[DFT (LDA)] 5-layer stack of InSe in AbbA BccB CaaC BccB AbbA stacking, stacking written from the bottom layer up, anion sites capitalized (remark: not checked against measurements): vacuum-aligned VBM (upper-side vacuum) = -5.482 eV, conduction band minimum relative to the top vacuum level = -4.900 eV
[optB86b-vdW] a parallel bilayer of MoSi2N4 in AbBcBbA BcCaCcB stacking, at +4% biaxial strain, sites lettered from the bottom, anions in capitals (remark: not checked against measurements): vacuum-aligned VBM (upper-side vacuum) = -5.061 eV, conduction band minimum relative to the top vacuum level = -4.300 eV
[DFT (LDA)] stack of 6 MoS2 monolayers in AbA BcB CaC BcB CaC AbA order, stacking written from the bottom layer up, anion sites capitalized (remark: not checked against measurements): vacuum-aligned VBM (upper-side vacuum) = -5.513 eV, conduction band minimum relative to the top vacuum level = -4.747 eV
[rev-vdW-DF2] bilayer of GaSe-type GaInTe2 (Te-In-Ga-Te from the bottom) on GaSe-type GaInTe2 (Te-Ga-In-Te from the bottom) in AbbA CbbC stacking, stacking written from the bottom layer up, anion sites capitalized (remark: not checked against measurements): vacuum-aligned VBM (upper-side vacuum) = -5.120 eV, conduction band minimum relative to the top vacuum level = -4.347 eV
[rev-vdW-DF2] a bilayer of BiTeCl (Te-Bi-Cl from the bottom) in AbC BaC stacking, sites lettered from the bottom, anions in capitals (remark: not checked against measurements): vacuum-aligned VBM (upper-side vacuum) = -7.048 eV, conduction band minimum relative to the top vacuum level = -6.054 eV
[rev-vdW-DF2] a parallel bilayer of CdI2-type ZnBr2 in AbC AbC stacking, sites lettered from the bottom, anions in capitals (remark: not checked against measurements): vacuum-aligned VBM (upper-side vacuum) = -7.122 eV, conduction band minimum relative to the top vacuum level = -3.894 eV
[r2SCAN+rVV10] antiparallel bilayer of Bi2SeTe2 in AbCaB CbAcB stacking, stacking written from the bottom layer up, anion sites capitalized (remark: not checked against measurements): valence band edge vs. the vacuum level above the top surface (at 0.08 of the way along Γ→K) = -5.392 eV, VBM weight on layer 1 from the bottom = 51 %, VBM weight on layer 2 from the bottom = 49 %, Γ-valley conduction band edge Ec relative to the vacuum level on the upper side = -4.519 eV, proportion of the conduction-band-edge state localised in layer 1 from the bottom = 47 %, proportion of the conduction-band-edge state localised in layer 2 from the bottom = 53 %
[DFT (LDA)] parallel AbC AbC-stacked bilayer ZnCl2 (CdI2-type), stacking written from the bottom layer up, anion sites capitalized (remark: not checked against measurements): vacuum-aligned VBM (upper-side vacuum) = -7.782 eV, conduction band minimum relative to the top vacuum level = -3.333 eV
[HSE06 on r2SCAN+rVV10 geometries] monolayer GaInTe3 in the α-In2Se3 structure with atomic sequence Te–Ga–Te–In–Te from bottom to top, polar form = fourfold metal below, reversed form = fourfold metal above, evaluated at the polar form's lattice (remark: not checked against measurements; the reversed form is unstable): VBM energy at 0.33 of the Γ→M path referenced to the vacuum level above = -4.964 eV, CBM at M vs. vacuum (top surface) = -4.117 eV
[rev-vdW-DF2 with spin-orbit coupling] a bilayer of SnSSe (Se-Sn-S from the bottom) on ZrS2 in AbC AcB stacking, sites lettered from the bottom, anions in capitals, strained to a common lattice (remark: not checked against measurements): Ev(Γ) vs. top-surface vacuum level = -6.215 eV, VBM weight on layer 1 from the bottom = 1 %, VBM weight on layer 2 from the bottom = 99 %, CBM at M vs. vacuum (top surface) = -5.680 eV, proportion of the conduction-band-edge state localised in layer 1 from the bottom = 98 %, proportion of the conduction-band-edge state localised in layer 2 from the bottom = 2 %
[rev-vdW-DF2 with spin-orbit coupling] an antiparallel bilayer of CdCl2 on ZrSe2 in AbC BaC stacking, sites lettered from the bottom, anions in capitals, strained to a common lattice (remark: not checked against measurements): Ev(Γ) vs. top-surface vacuum level = -5.605 eV, VBM weight on layer 1 from the bottom = 100 %, VBM weight on layer 2 from the bottom = 0.00 %, CBM at M vs. vacuum (top surface) = -5.288 eV, proportion of the conduction-band-edge state localised in layer 1 from the bottom = 99 %, proportion of the conduction-band-edge state localised in layer 2 from the bottom = 1 %
[rev-vdW-DF2 with spin-orbit coupling] a bilayer of PtSSe (Se-Pt-S from the bottom) on GaS in AbbA BaC stacking, sites lettered from the bottom, anions in capitals, strained to a common lattice (remark: not checked against measurements): VBM energy at 0.27 of the Γ→M path referenced to the vacuum level above = -6.418 eV, VBM weight on layer 1 from the bottom = 3 %, VBM weight on layer 2 from the bottom = 97 %, conduction band minimum at 0.79 of the way along Γ–K relative to the top vacuum level = -5.074 eV, proportion of the conduction-band-edge state localised in layer 1 from the bottom = 2 %, proportion of the conduction-band-edge state localised in layer 2 from the bottom = 98 %
[rev-vdW-DF2] a bilayer of GaSe-type GaInS2 (S-In-Ga-S from the bottom) on GaSe in AbbA CbbC stacking, sites lettered from the bottom, anions in capitals, strained to a common lattice (remark: not checked against measurements): vacuum-aligned VBM (upper-side vacuum) = -5.643 eV, conduction band minimum relative to the top vacuum level = -4.607 eV
[r2SCAN+rVV10] a bilayer of HfSSe (S-Hf-Se from the bottom) on SnS2 in AbC AcB stacking, sites lettered from the bottom, anions in capitals, strained to a common lattice (remark: not checked against measurements): Ev(Γ) vs. top-surface vacuum level = -6.112 eV, VBM weight on layer 1 from the bottom = 0.00 %, VBM weight on layer 2 from the bottom = 100 %, CBM at M vs. vacuum (top surface) = -5.264 eV, proportion of the conduction-band-edge state localised in layer 1 from the bottom = 71 %, proportion of the conduction-band-edge state localised in layer 2 from the bottom = 29 %
[HSE06 on r2SCAN+rVV10 geometries] bilayer of HfSSe (Se-Hf-S from the bottom) on HfSSe (S-Hf-Se from the bottom) in AbC AbC stacking, stacking written from the bottom layer up, anion sites capitalized (remark: not checked against measurements): Ev(Γ) vs. top-surface vacuum level = -6.314 eV, VBM weight on layer 1 from the bottom = 50 %, VBM weight on layer 2 from the bottom = 50 %, CBM at M vs. vacuum (top surface) = -4.835 eV, proportion of the conduction-band-edge state localised in layer 1 from the bottom = 50 %, proportion of the conduction-band-edge state localised in layer 2 from the bottom = 50 %
[rev-vdW-DF2 with spin-orbit coupling] a bilayer of HfSSe (S-Hf-Se from the bottom) on HfSe2 in AbC AcB stacking, sites lettered from the bottom, anions in capitals, strained to a common lattice (remark: not checked against measurements): Ev(Γ) vs. top-surface vacuum level = -5.362 eV, VBM weight on layer 1 from the bottom = 99 %, VBM weight on layer 2 from the bottom = 1 %, CBM at M vs. vacuum (top surface) = -5.207 eV, proportion of the conduction-band-edge state localised in layer 1 from the bottom = 19 %, proportion of the conduction-band-edge state localised in layer 2 from the bottom = 81 %